Simulation summary

With r2SCAN+rVV10, we obtain for FrY5Te8 in C2/m a mean atoms-in-molecules (AIM) charge on Fr of 0.82 e, a mean atoms-in-molecules (AIM) charge on Y of 1.85 e and a mean atoms-in-molecules (AIM) charge on Te of -1.26 e.

With r²SCAN, we obtain for HgZnF5 in C2/c a mean atoms-in-molecules (AIM) charge on Hg of 1.60 e, a mean atoms-in-molecules (AIM) charge on Zn of 1.65 e and a mean atoms-in-molecules (AIM) charge on F of -0.65 e.

With r²SCAN, we obtain for CaYO2(O2) in Cm a mean atoms-in-molecules (AIM) charge on Ca of 1.58 e, a mean atoms-in-molecules (AIM) charge on Y of 2.19 e and a mean atoms-in-molecules (AIM) charge on O of -0.94 e.

Calculations on CaScAu2Ga2 in P-3m1 with r²SCAN yield a mean atoms-in-molecules (AIM) charge on Ca of 1.45 e, a mean atoms-in-molecules (AIM) charge on Sc of 1.61 e, a mean atoms-in-molecules (AIM) charge on Au of -1.50 e and a mean atoms-in-molecules (AIM) charge on Ga of -0.03 e.

With r²SCAN, we obtain for HfZr12In3 in P4/mmm a mean atoms-in-molecules (AIM) charge on Hf of -0.28 e, a mean atoms-in-molecules (AIM) charge on Zr of 0.40 e and a mean atoms-in-molecules (AIM) charge on In of -1.49 e.

With r2SCAN+U, we obtain for LiAcNpO5 in C2/c a mean atoms-in-molecules (AIM) charge on Li of 0.90 e, a mean atoms-in-molecules (AIM) charge on Ac of 2.34 e, a mean atoms-in-molecules (AIM) charge on Np of 2.81 e and a mean atoms-in-molecules (AIM) charge on O of -1.21 e.

Calculations on CaMnI4 in C2/m with r2SCAN+U+rVV10 yield a mean atoms-in-molecules (AIM) charge on Ca of 1.51 e, a mean atoms-in-molecules (AIM) charge on Mn of 1.23 e and a mean atoms-in-molecules (AIM) charge on I of -0.68 e.

Calculations on Ag3TeS in R-3 with r²SCAN yield a mean atoms-in-molecules (AIM) charge on Ag of 0.21 e, a mean atoms-in-molecules (AIM) charge on Te of -0.23 e and a mean atoms-in-molecules (AIM) charge on S of -0.40 e.

Calculations on LaGa2Al in C2/m with r²SCAN yield a mean atoms-in-molecules (AIM) charge on La of 1.40 e, a mean atoms-in-molecules (AIM) charge on Ga of -1.18 e and a mean atoms-in-molecules (AIM) charge on Al of 0.97 e.

With r2SCAN+rVV10, we obtain for UTe4Br5 in P-1 a mean atoms-in-molecules (AIM) charge on U of 2.21 e, a mean atoms-in-molecules (AIM) charge on Te of 0.19 e and a mean atoms-in-molecules (AIM) charge on Br of -0.59 e.

Calculations on K3PuO4(OH)2·2H2O in P21/c with r2SCAN+U yield a mean atoms-in-molecules (AIM) charge on K of 0.88 e, a mean atoms-in-molecules (AIM) charge on Pu of 2.76 e, a mean atoms-in-molecules (AIM) charge on O of -1.13 e and a mean atoms-in-molecules (AIM) charge on H of 0.61 e.

With r²SCAN, we obtain for NbMoPt14 in P4/mmm a mean atoms-in-molecules (AIM) charge on Nb of 1.76 e, a mean atoms-in-molecules (AIM) charge on Mo of 1.33 e and a mean atoms-in-molecules (AIM) charge on Pt of -0.22 e.

With r2SCAN+U, we obtain for Sr6CaMn4O13 in P2_1 a mean atoms-in-molecules (AIM) charge on Sr of 1.59 e, a mean atoms-in-molecules (AIM) charge on Ca of 1.57 e, a mean atoms-in-molecules (AIM) charge on Mn of 1.63 e and a mean atoms-in-molecules (AIM) charge on O of -1.36 e.

Calculations on YRh5 in P6/mmm with r²SCAN yield a mean atoms-in-molecules (AIM) charge on Y of 1.85 e and a mean atoms-in-molecules (AIM) charge on Rh of -0.37 e.

With r²SCAN, we obtain for SrCu2F11 in I4/mcm a mean atoms-in-molecules (AIM) charge on Sr of 1.79 e, a mean atoms-in-molecules (AIM) charge on Cu of 1.78 e and a mean atoms-in-molecules (AIM) charge on F of -0.49 e.

Calculations on La3Ni2Rh4 in P-1 with r²SCAN yield a mean atoms-in-molecules (AIM) charge on La of 1.29 e, a mean atoms-in-molecules (AIM) charge on Ni of -0.34 e and a mean atoms-in-molecules (AIM) charge on Rh of -0.80 e.

Calculations on V6PtGe in Pm-3 with r²SCAN yield a mean atoms-in-molecules (AIM) charge on V of 0.62 e, a mean atoms-in-molecules (AIM) charge on Pt of -2.33 e and a mean atoms-in-molecules (AIM) charge on Ge of -1.42 e.

With r²SCAN, we obtain for Ba4MgSn3O12 in Im-3m a mean atoms-in-molecules (AIM) charge on Ba of 1.59 e, a mean atoms-in-molecules (AIM) charge on Mg of 1.77 e, a mean atoms-in-molecules (AIM) charge on Sn of 2.57 e and a mean atoms-in-molecules (AIM) charge on O of -1.32 e.

Calculations on CaPdGa2Si in Cmcm with r²SCAN yield a mean atoms-in-molecules (AIM) charge on Ca of 1.41 e, a mean atoms-in-molecules (AIM) charge on Pd of -1.02 e, a mean atoms-in-molecules (AIM) charge on Ga of 0.08 e and a mean atoms-in-molecules (AIM) charge on Si of -0.56 e.

With r²SCAN, we obtain for LaPd2PtSi in P4mm a mean atoms-in-molecules (AIM) charge on La of 1.70 e, a mean atoms-in-molecules (AIM) charge on Pd of -0.63 e, a mean atoms-in-molecules (AIM) charge on Pt of -1.34 e and a mean atoms-in-molecules (AIM) charge on Si of 0.91 e.

With r²SCAN, we obtain for MgAu5Sb in P4/mmm a mean atoms-in-molecules (AIM) charge on Mg of 1.66 e, a mean atoms-in-molecules (AIM) charge on Au of -0.45 e and a mean atoms-in-molecules (AIM) charge on Sb of 0.58 e.

Calculations on Fr2Pd3Te4 in Fmmm with r2SCAN+rVV10 yield a mean atoms-in-molecules (AIM) charge on Fr of 0.77 e, a mean atoms-in-molecules (AIM) charge on Pd of -0.20 e and a mean atoms-in-molecules (AIM) charge on Te of -0.24 e.

Calculations on Mg3Pd3AgZn2 in P-62m with r²SCAN yield a mean atoms-in-molecules (AIM) charge on Mg of 1.57 e, a mean atoms-in-molecules (AIM) charge on Pd of -1.13 e, a mean atoms-in-molecules (AIM) charge on Ag of -1.19 e and a mean atoms-in-molecules (AIM) charge on Zn of -0.07 e.

Calculations on AgInGe2O6 in C2/c with r²SCAN yield a mean atoms-in-molecules (AIM) charge on Ag of 0.70 e, a mean atoms-in-molecules (AIM) charge on In of 2.04 e, a mean atoms-in-molecules (AIM) charge on Ge of 2.45 e and a mean atoms-in-molecules (AIM) charge on O of -1.27 e.

Calculations on RbCeTiSe4 in P2_1/m with r2SCAN+rVV10 yield a mean atoms-in-molecules (AIM) charge on Rb of 0.83 e, a mean atoms-in-molecules (AIM) charge on Ce of 1.83 e, a mean atoms-in-molecules (AIM) charge on Ti of 1.65 e and a mean atoms-in-molecules (AIM) charge on Se of -1.08 e.

With r²SCAN, we obtain for Ca6PdSi2 in P-62m a mean atoms-in-molecules (AIM) charge on Ca of 1.28 e, a mean atoms-in-molecules (AIM) charge on Pd of -2.67 e and a mean atoms-in-molecules (AIM) charge on Si of -2.50 e.

With r2SCAN+U, we obtain for Pb2Cu(BO3)2 in P2_1/c a mean atoms-in-molecules (AIM) charge on Pb of 1.44 e, a mean atoms-in-molecules (AIM) charge on Cu of 1.21 e, a mean atoms-in-molecules (AIM) charge on B of 2.40 e and a mean atoms-in-molecules (AIM) charge on O of -1.48 e.

Calculations on ordered Sr0.375Ca0.625Te in R-3m with r2SCAN+rVV10 yield a mean atoms-in-molecules (AIM) charge on Sr of 1.47 e, a mean atoms-in-molecules (AIM) charge on Ca of 1.49 e and a mean atoms-in-molecules (AIM) charge on Te of -1.48 e.

With r2SCAN+rVV10, we obtain for Rb3AuCl6 in P2_1/c a mean atoms-in-molecules (AIM) charge on Rb of 0.87 e, a mean atoms-in-molecules (AIM) charge on Au of 0.85 e and a mean atoms-in-molecules (AIM) charge on Cl of -0.57 e.

Calculations on KCu3O2(AsO4)2 in C2/m with r²SCAN yield a mean atoms-in-molecules (AIM) charge on K of 0.90 e, a mean atoms-in-molecules (AIM) charge on Cu of 1.36 e, a mean atoms-in-molecules (AIM) charge on As of 2.76 e and a mean atoms-in-molecules (AIM) charge on O of -1.05 e.

Calculations on MgMnRu2C in P4/mmm with r²SCAN yield a mean atoms-in-molecules (AIM) charge on Mg of 1.59 e, a mean atoms-in-molecules (AIM) charge on Mn of 0.65 e, a mean atoms-in-molecules (AIM) charge on Ru of -0.49 e and a mean atoms-in-molecules (AIM) charge on C of -1.26 e.

With r²SCAN, we obtain for NiRh2Cu in I-4m2 a mean atoms-in-molecules (AIM) charge on Ni of 0.14 e, a mean atoms-in-molecules (AIM) charge on Rh of -0.16 e and a mean atoms-in-molecules (AIM) charge on Cu of 0.18 e.